Q: What does HSE06 on r2SCAN+rVV10 geometries give for a free-standing (100) film of 6 cation layers cut from antipolar orthorhombic (Pbca) HfO2 (indexed on a 10.0 × 5.2 × 5.0 Å cell, at -1.5% biaxial strain, bare) (remark: not checked against measurements)?
A: The surface energy γ (mean of both faces, relative to the equally strained crystal) is 2.02 J m-2, the ΔE vs. unstrained bulk m-phase (P21/c) is 616.3 meV per cation, the bulk energy change from the unstrained monoclinic (P21/c) phase to the parent crystal at the slab's strain is 80.5 meV per cation and the abs. face-to-face vacuum-level offset is 0.35 eV.

Q: What does r2SCAN+rVV10 give for a free-standing (001) slab of polar orthorhombic (Pca21) ZrO₂ with 12 cation layers (polarization along the c axis, (1×2) surface cell, 1 O²⁻ added to the positive side and 1 removed from the negative side per 53 Å²) (remark: not checked against measurements)?
A: The surface energy γ (mean of both faces) is 2.13 J m-2, the total energy relative to the bulk m-phase (P21/c) is 330.0 meV per cation, the parent bulk phase energy with the monoclinic (P21/c) bulk set to zero is 34.8 meV per cation and the E_vac at the face with positive polarisation charge referenced to E_vac at the face with negative polarisation charge is -0.24 eV.

Task: estimate the r2SCAN on r2SCAN+rVV10 geometries result for a free-standing (101) film of 5 cation layers cut from non-polar orthorhombic (Pbcn) Hf0.5Zr0.5O2 (indexed on a 4.9 × 5.7 × 5.2 Å cell, Hf and Zr in alternate planes, bare) (remark: not checked against measurements; it may have no barrier to the lower form; only metastable).
Answer: surface energy γ (mean of both faces) 1.66 J m-2, total energy relative to the bulk m-phase (P21/c) 955.1 meV per cation and abs. face-to-face vacuum-level offset 0.37 eV